Crystal & System & Theory & Remark & tr(ε$_{∞}$)/3 \\
\hline
Si:ZrO$_{2}$, tetragonal P42/nmc, 6.25% cation-site substitution, dopants ordered into adjacent cation planes in turn perpendicular to the polar-phase b axis & stress-free, Zr30Si2O64 cell & HSE06 & not checked against measurements & 4.66 \\
nitrogen-doped t-Hf$_{0.5}$Zr$_{0.5}$O$_{2}$ (P42/nmc), anion-site dopant fraction 3.12%, compensating oxygen-vacancy fraction 1.56% of O sites & stress-free, one quasi-random Hf16Zr16O61N2 cell & PBEsol & not checked against measurements & 5.48 \\
monoclinic (P21/c) Hf0.5Zr0.5O2 with La on 6.25% of the cation sites and Ta on 6.25% of the cation sites & stress-free, one quasi-random Hf14Zr14La2Ta2O64 cell & r²SCAN+rVV10 & not checked against measurements & 4.79 \\
P42/nmc tetragonal ZrO$_{2}$, Sc on 6.25% of cation sites, compensating O vacancies on 1.56% of O sites & clamped to the polar phase's (001) plane at 0% biaxial strain, in its own lowest orientation, one quasi-random Zr30Sc2O63 cell & r²SCAN+rVV10 & not checked against measurements & 5.03 \\